First-principles data

| compound | space group | system | method | remark | ΔE_B(O 1s) relative to the same site in the perfect lattice [eV] | O 1s binding energy minus its site-averaged value in the defect-free lattice [eV] |
|---|---|---|---|---|---|---|
| InGaZnO4 | P2/m, #10 | V_Ga–Sn_In center, Ga and Zn ordered in rows, charge -2, on the In site with 6 O at 2.17 to 2.23 Å, atom: O with 1 Ga at 1.81 Å and 2 Zn at 1.89 to 2.00 Å, 2.2 Å from the defect | HSE06 ΔSCF on r2SCAN geometries | such values missed their lab check | -1.89 | -1.62 |